DFT results

* RP Sr3Ti2O7, (001) thin film, -1% in-plane biaxial strain, I4/mmm, ideal Ruddlesden-Popper setting with a ≤ b: r²SCAN+rVV10 (remark: this method missed its lab check; r2SCAN+rVV10 missed a lab check of how strain shifts anatase's soft mode) soft-mode share of the ionic permittivity along a 0.68, soft-mode share of the ionic permittivity along b 0.68